Al3Cu4Ag(11-20) surface [P3m1], film 5.5 angstroms in thickness by DFT (PBEsol) -> surface energy 1.26 J/m2
Sc2Pt2Ga, (100) film, about 8 Å thick (on the ordered crystal's own axes), with In for the outermost Ga by optPBE-vdW -> D(E) averaged from about 0.2 eV below to about 0.2 eV above EF 0.724 states/eV per atom
Tl2YNaCl6(10-10) surface [R-3], film 8.7 angstroms in thickness by r2SCAN meta-GGA -> surface energy 0.31 J/m2
Co5Si3 [Cmmm] by DFT-LDA -> net magnetization 0.00 μ_B/atom